| Compound | Functional | Shortest distance across the interface [angstrom] | Dipole potential step across the interface [eV] |
|---|---|---|---|
| 1T-PtTe2(0001) on top of M-NdNbO4(010) | r2SCAN+rVV10 | 3.04 | -0.214 |